First-principles data

Task: estimate the r²SCAN result for LaCu2Zn5 (Immm).
Answer: mean La Bader volume 22.5 Å³, mean Cu Bader volume 15.8 Å³ and mean Zn Bader volume 16.1 Å³

Q: What does r²SCAN give for Rb2KRhF6 (I4/m)?
A: The mean Rb Bader volume is 26.4 Å³, the mean K Bader volume is 17.5 Å³, the mean Rh Bader volume is 11.8 Å³ and the mean F Bader volume is 15.6 Å³.

Task: estimate the r²SCAN+U result for strontium ferrate(IV) (C222_1).
Answer: mean Sr Bader volume 15.9 Å³, mean Fe Bader volume 6.7 Å³ and mean O Bader volume 12.6 Å³

Q: What does r²SCAN give for HfZr2Co2Pd2As4 (Pm)?
A: The mean Hf Bader volume is 13.6 Å³, the mean Zr Bader volume is 14.0 Å³, the mean Co Bader volume is 12.7 Å³, the mean Pd Bader volume is 18.6 Å³ and the mean As Bader volume is 20.6 Å³.

Q: What does r²SCAN give for Ba2Mg3AlGe4 (P-4m2)?
A: The mean Ba Bader volume is 27.7 Å³, the mean Mg Bader volume is 7.1 Å³, the mean Al Bader volume is 15.2 Å³ and the mean Ge Bader volume is 37.4 Å³.

Task: estimate the r²SCAN result for La2GaGe3 (Fmmm).
Answer: mean La Bader volume 23.7 Å³, mean Ga Bader volume 21.5 Å³ and mean Ge Bader volume 24.7 Å³

Task: estimate the r²SCAN result for Zr4Nb2Ga3N3 (C2/c).
Answer: mean Zr Bader volume 13.8 Å³, mean Nb Bader volume 14.9 Å³, mean Ga Bader volume 21.5 Å³ and mean N Bader volume 11.5 Å³

Task: estimate the r²SCAN+rVV10 result for C37H28O4 (I-4).
Answer: mean C Bader volume 11.7 Å³, mean H Bader volume 6.3 Å³ and mean O Bader volume 13.6 Å³

Q: What does r²SCAN give for Sr2Rh4InBi3 (P-4m2)?
A: The mean Sr Bader volume is 19.5 Å³, the mean Rh Bader volume is 23.7 Å³, the mean In Bader volume is 21.4 Å³ and the mean Bi Bader volume is 26.6 Å³.

Task: estimate the r²SCAN result for Mg8RuIr2 (Immm).
Answer: mean Mg Bader volume 6.5 Å³, mean Ru Bader volume 48.5 Å³ and mean Ir Bader volume 45.6 Å³

Q: What does r²SCAN+rVV10 give for RaSr4Cl10 (R-3m)?
A: The mean Ra Bader volume is 29.5 Å³, the mean Sr Bader volume is 18.8 Å³ and the mean Cl Bader volume is 32.2 Å³.

Q: What does r²SCAN give for La8Rh5Au (I-4)?
A: The mean La Bader volume is 23.7 Å³, the mean Rh Bader volume is 30.1 Å³ and the mean Au Bader volume is 32.4 Å³.